Computed values

We ran r²SCAN+rVV10 on a free-standing (001) film of 6 cation layers cut from α-PbO2-type (Pbcn) GeO2 (indexed on a 4.3 × 5.3 × 4.8 Å cell, 2×1 cell, with 2 H2O taken up on each face per 46 Å² cell) (remark: not checked against measurements) and found that its surface excess stress parallel to the cell edge of length 8.61 Å (positive values indicate tension) is 0.70 N/m, its diagonal component of the surface stress tensor perpendicular to the 8.61 Å lattice vector (tension taken as positive) is 1.59 N/m and its absolute off-diagonal component of the surface stress tensor, with one axis along the 8.61 Å cell edge is 0.00 N/m.